DFT results

BLYP+D3 run on ordered Ge0.5Si0.5O2 (Cmmm, orthorhombic) finished: computed Eg = 3.0 eV
DSH+SOC run on Cs2KInBr3Cl (Pm) finished: computed Eg = 5.1 eV
GW (G0W0@HSE06) run on GaLiSeS (I2_12_12_1, orthorhombic), +0.75% (001) biaxial strain finished: computed Eg = 4.5 eV
GW (G0W0@HSE06) run on GaAlS2Se (Cm), +1% biaxial strain in the (100) plane, other dimensions held finished: computed Eg = 3.6 eV
HSE06 run on Ti3Mo3Ge2Si (P-62m), -2% uniaxial strain along [0001] finished: computed Eg = 0.0 eV
TASK run on Zn2AcPN4 (I-42m, tetragonal), +1.5% (100) biaxial strain finished: computed Eg = 2.4 eV
rev-vdW-DF2 run on Mg5CaGe2O2 (Imm2, orthorhombic) finished: computed Eg = 0.0 eV
LDA run on Zn4ScBa (Pmmm, orthorhombic) finished: computed Eg = 0.0 eV